{"compound": "Cs₂RbSiF₇", "space_group": "No. 65", "method": "r2SCAN meta-GGA", "average volume of cesium atoms by Bader partitioning [Å3]": 33.5, "average volume of rubidium atoms by Bader partitioning [Å3]": 26.1, "average volume of silicon atoms by Bader partitioning [Å3]": 2.3, "average volume of fluorine atoms by Bader partitioning [Å3]": 15.0}
{"compound": "Ba₈RhN₂", "space_group": "No. 12", "method": "r2SCAN+rVV10", "calculated density [g/cm3]": 3.78}
{"compound": "Sr₈Rh₅", "space_group": "No. 221", "method": "r2SCAN meta-GGA", "average volume of strontium atoms by Bader partitioning [Å3]": 22.1, "average volume of rhodium atoms by Bader partitioning [Å3]": 40.9}
{"compound": "La₄SbP₂O", "space_group": "No. 63", "method": "r2SCAN+rVV10", "electron occupation of the 5p subshell per antimony atom": 3.9, "DOS-weighted average of E − EF over occupied Sb 5p states [eV]": -2.11, "electron occupation of the 3p subshell per phosphorus atom": 3.8, "DOS-weighted average of E − EF over occupied P 3p states [eV]": -2.52, "electron occupation of the 2p subshell per oxygen atom": 4.7, "DOS-weighted average of E − EF over occupied O 2p states [eV]": -4.75}
{"compound": "HfZr5C4", "space_group": "C2/m", "method": "r2SCAN meta-GGA", "Hf-5d N(EF) per eV per Hf atom": 0.21, "Zr-4d N(EF) per eV per Zr atom": 0.66, "C-2p N(EF) per eV per C atom": 0.097}
{"compound": "Y₆P₅", "space_group": "No. 12", "method": "r2SCAN meta-GGA", "elastic tensor component C46 [GPa]": 14.6}
{"compound": "Hg₂SnSe₄", "space_group": "No. 121", "measured": "Hg2SnSe4 (thiogallate (defect chalcopyrite), I-4): density = 7.03 g/cm³", "method": "r2SCAN+rVV10", "energy above the ground-state hull [meV/atom]": 27, "cohesive energy per atom [eV/atom]": 2.56, "calculated density [g/cm3]": 6.85, "DFT+SOC formation energy [eV/atom]": -0.315}
{"compound": "Rb₄CdU₃O₁₂", "space_group": "No. 229", "method": "r2SCAN meta-GGA", "electron occupation of the 4p subshell per rubidium atom": 5.9, "rubidium 4p band centre (filled states only, valence band top at zero) [eV]": -8.87, "electron occupation of the 4d subshell per cadmium atom": 9.9, "cadmium 4d band centre (filled states only, valence band top at zero) [eV]": -6.68, "electron occupation of the 6d subshell per uranium atom": 1.7, "uranium 6d band centre (filled states only, valence band top at zero) [eV]": -2.98}
{"compound": "CuRhF₆", "space_group": "No. 148", "method": "r2SCAN meta-GGA", "hole eff. mass (ab plane) [m_e]": 2.4, "mh* along c [m_e]": 1.6}
{"compound": "AuIn₄S₃", "space_group": "No. 59", "method": "r2SCAN+rVV10", "DOS at EF with SOC [per eV per atom]": 0.22}
{"compound": "Y₄IrAl", "space_group": "No. 216", "method": "r2SCAN meta-GGA", "elastic tensor component C11 [GPa]": 119, "elastic tensor component C12 [GPa]": 44.7, "elastic tensor component C44 [GPa]": 28.0}
{"compound": "Sc₂GaF₉", "space_group": "No. 164", "method": "r2SCAN meta-GGA", "bulk elastic modulus [GPa]": 107}
{"compound": "Li₂PuSe₃", "space_group": "No. 12", "method": "r2SCAN meta-GGA", "electron density-of-states effective mass [m_e]": 11, "conduction-band effective DOS at room temperature [cm^-3]": 8.6e+20, "energy separation to the next conduction band of the same spin [eV]": 0.00, "mh* [m_e]": 2.1, "density of states effective mass of holes [m_e]": 4.1, "effective density of states for holes at room temperature [cm^-3]": 2e+20}
{"compound": "ScZrPt2", "space_group": "Amm2", "method": "r2SCAN meta-GGA", "CIELAB lightness L*": 75, "color coordinate a*": 0.00, "b* value": -3, "C*": 3}
{"compound": "Ca₂B₈O₁₃(OH)₂", "space_group": "No. 2", "method": "r2SCAN shifted to the HSE06 gap", "refractive index (589 nm, 9° from c)": 1.57, "refractive index at 589 nm nearly normal to the ac plane": 1.60, "refractive index n for 589 nm light polarised nearly normal to the b–c plane": 1.62}
{"compound": "RbMn(CN)₃", "space_group": "No. 14", "method": "r2SCAN meta-GGA", "elastic tensor component C11 [GPa]": 38.0, "elastic tensor component C12 [GPa]": 28.4, "elastic tensor component C13 [GPa]": 11.5, "elastic tensor component C22 [GPa]": 44.7, "elastic tensor component C23 [GPa]": 11.4, "elastic tensor component C33 [GPa]": 61.3}
{"compound": "KNa4CuO2Te", "space_group": "P4/mmm", "method": "r2SCAN shifted to the HSE06 gap", "calculated onset–gap separation (E_onset − E_gap) [eV]": 0.17, "energy at which direct absorption first reaches 10 per micrometre [eV]": 3.86, "α_direct at λ = 589 nm [per μm]": 0.00, "limiting efficiency of a 0.5-micrometre-thick solar cell based on the direct absorption spectrum [%]": 8.9}
{"compound": "Mg14HfSn", "space_group": "Amm2", "method": "r2SCAN meta-GGA", "average volume of magnesium atoms by Bader partitioning [Å3]": 17.1, "average volume of hafnium atoms by Bader partitioning [Å3]": 63.0, "average volume of tin atoms by Bader partitioning [Å3]": 46.3}
{"compound": "TlBi₂O₄Br", "space_group": "No. 123", "method": "r2SCAN meta-GGA", "O quadrupolar coupling constant CQ (absolute value) [MHz]": 2.01, "highest NQR transition frequency for O [MHz]": 0.542}
{"compound": "Cs₂UI₅Br", "space_group": "No. 8", "method": "HSE06 hybrid DFT", "calculated energy gap [eV]": 2.71}
{"compound": "KNa₃WO₅", "space_group": "No. 12", "method": "r2SCAN meta-GGA", "conduction-band effective mass [m_e]": 5.50}
{"compound": "BiSb3O9", "space_group": "P21/m", "method": "r2SCAN meta-GGA", "elastic tensor component C46 [GPa]": 1.8}
{"compound": "Tl₂HgCl₃F", "space_group": "No. 71", "method": "r2SCAN+rVV10", "electron occupation of the 3p subshell per chlorine atom": 5.5, "chlorine 3p band centre (filled states only, valence band top at zero) [eV]": -2.09, "electron occupation of the 2p subshell per fluorine atom": 5.7, "fluorine 2p band centre (filled states only, valence band top at zero) [eV]": -2.87}
{"compound": "Zr₉Ni₂P₄", "space_group": "No. 127", "method": "r2SCAN meta-GGA", "electron occupation of the 4d subshell per zirconium atom": 3.1, "DOS-weighted average of E − EF over occupied Zr 4d states [eV]": -1.89, "electron occupation of the 3d subshell per nickel atom": 8.8, "DOS-weighted average of E − EF over occupied Ni 3d states [eV]": -2.29, "electron occupation of the 3p subshell per phosphorus atom": 3.8, "DOS-weighted average of E − EF over occupied P 3p states [eV]": -4.16}